Computed values

formula & system & theory & remark & isotropic ²⁷Al hyperfine coupling a [MHz] & axial ²⁷Al hyperfine coupling b (A∥ = a + 2b) [MHz] \\
\hline
wurtzite AlN & W$_{Al}$ defect, charge 0, spin 3/2, about Cs symmetry, nucleus: Al with 4 N at 1.88 to 1.90 Å, 3.2 Å from the atom with the most spin & DD-PBE0 on HSE06 geometries & the ground state is unsure; the isotropic part lacks core polarization & 7.00 & 0.45 \\